First-principles data

compound, case, method, remark, result
amorphous In-Ga oxide (In:Ga = 3:1), hydroxyl's O at interstitial H (charge +1), r²SCAN ΔSCF, a learned potential made the glass; some sites aren't minima in HSE06; some sites include a lasting rearrangement of the glass, 1σ of the O 1s CLS (N = 16 sites) 0.30 eV
amorphous gallium-zinc oxide (5:1 Ga:Zn), O atom (of those within 4 Å) whose 1s level changes most at an O vacancy holding one H (charge -1; with two electrons trapped on metals), HSE06 ΔSCF on r²SCAN geometries, not checked against measurements; a learned potential made the glass; most sites are probably less stable than at charge +1, 1σ of the O 1s CLS (N = 6 sites) 0.57 eV
amorphous indium-zinc oxide (1:2 In:Zn), O atom (of those within 4 Å) whose 1s level changes most at an O vacancy holding one H (charge +1), HSE06 ΔSCF on r²SCAN geometries, not checked against measurements; a learned potential made the glass; some sites include a lasting rearrangement of the glass, 1σ of the O 1s CLS (N = 6 sites) 0.26 eV
amorphous 3:1:1 indium-gallium-zinc oxide, hydroxyl's O at interstitial H (charge +1), LAK ΔSCF on r²SCAN geometries, a learned potential made the glass; some sites include a lasting rearrangement of the glass, 1σ of the O 1s CLS (N = 16 sites) 0.42 eV
amorphous 5:1:3 indium-gallium-zinc oxide, O atom (of those within 4 Å) whose 1s level changes most at interstitial H (charge -1), HSE06 ΔSCF on r²SCAN geometries, not checked against measurements; a learned potential made the glass; some sites include a lasting rearrangement of the glass; most sites probably have a lower form, 1σ of the O 1s CLS (N = 16 sites) 0.38 eV
amorphous 4:1:1 indium-gallium-zinc oxide, O atom (of those within 4 Å) whose 1s level changes most at interstitial H (charge -1), r²SCAN ΔSCF, not checked against measurements; a learned potential made the glass; some sites aren't minima in HSE06; some sites include a lasting rearrangement of the glass; most sites probably have a lower form, 1σ of the O 1s CLS (N = 16 sites) 0.39 eV
low-density non-crystalline InGaZnO4 (mass density 4.75 g/cm³), O atom (of those within 4 Å) whose 1s level changes most at an O vacancy holding one H (charge -1; with two electrons trapped on metals), r²SCAN ΔSCF, not checked against measurements; a learned potential made the glass; some sites may ionize in a larger cell; some sites aren't minima in HSE06; some sites include a lasting rearrangement of the glass; most sites are probably less stable than at charge +1, 1σ of the O 1s CLS (N = 24 sites) 0.40 eV
amorphous indium-zinc oxide (1:3 In:Zn), O atom (of those within 4 Å) whose 1s level changes most at an O vacancy holding one H (charge -1; with two electrons trapped on metals), LAK ΔSCF on r²SCAN geometries, not checked against measurements; a learned potential made the glass; most sites may ionize in a larger cell; some sites include a lasting rearrangement of the glass; most sites are probably less stable than at charge +1, 1σ of the O 1s CLS (N = 9 sites) 0.71 eV
amorphous indium-gallium oxide (1:2 In:Ga), hydroxyl's O at interstitial H (charge -1; with two electrons trapped on metals), LAK ΔSCF on r²SCAN geometries, a learned potential made the glass; some sites may ionize in a larger cell; most sites include a lasting rearrangement of the glass; most sites are probably less stable than at charge +1, 1σ of the O 1s CLS (N = 8 sites) 0.48 eV
amorphous 1:2:1 indium-gallium-zinc oxide, O atom (of those within 4 Å) whose 1s level changes most at an O vacancy (charge +2), r²SCAN ΔSCF, not checked against measurements; a learned potential made the glass; some sites include a lasting rearrangement of the glass, 1σ of the O 1s CLS (N = 16 sites) 0.42 eV
amorphous indium-gallium oxide (1:5 In:Ga), O atom (of those within 4 Å) whose 1s level changes most at an O vacancy holding one H (charge +1), HSE06 ΔSCF on r²SCAN geometries, not checked against measurements; a learned potential made the glass; some sites include a lasting rearrangement of the glass, 1σ of the O 1s CLS (N = 6 sites) 0.41 eV
amorphous 3:2:1 indium-gallium-zinc oxide, O atom (of those within 4 Å) whose 1s level changes most at an O vacancy holding one H (charge +1), HSE06 ΔSCF on r²SCAN geometries, not checked against measurements; a learned potential made the glass; some sites include a lasting rearrangement of the glass, 1σ of the O 1s CLS (N = 6 sites) 0.66 eV
amorphous 1:4:1 indium-gallium-zinc oxide, O atom (of those within 4 Å) whose 1s level changes most at an O vacancy (charge +2), r²SCAN ΔSCF, not checked against measurements; a learned potential made the glass; some sites include a lasting rearrangement of the glass, 1σ of the O 1s CLS (N = 8 sites) 0.59 eV
amorphous indium-zinc oxide (5:1 In:Zn), hydroxyl's O at interstitial H (charge +1), r²SCAN ΔSCF, a learned potential made the glass, 1σ of the O 1s CLS (N = 8 sites) 0.34 eV
amorphous 2:1:3 indium-gallium-zinc oxide, O atom (of those within 4 Å) whose 1s level changes most at interstitial H (charge -1), r²SCAN ΔSCF, not checked against measurements; a learned potential made the glass; some sites aren't minima in HSE06; some sites include a lasting rearrangement of the glass; most sites probably have a lower form, 1σ of the O 1s CLS (N = 8 sites) 0.27 eV
amorphous In-Ga-Zn oxide (In:Ga:Zn = 1:3:2), O atom (of those within 4 Å) whose 1s level changes most at interstitial H (charge -1), r²SCAN ΔSCF, not checked against measurements; a learned potential made the glass; some sites aren't minima in HSE06; some sites include a lasting rearrangement of the glass; most sites probably have a lower form, 1σ of the O 1s CLS (N = 20 sites) 0.40 eV
amorphous indium-zinc oxide (1:5 In:Zn), O atom (of those within 4 Å) whose 1s level changes most at interstitial H (charge -1), LAK ΔSCF on r²SCAN geometries, not checked against measurements; a learned potential made the glass; most sites probably have a lower form, 1σ of the O 1s CLS (N = 8 sites) 0.32 eV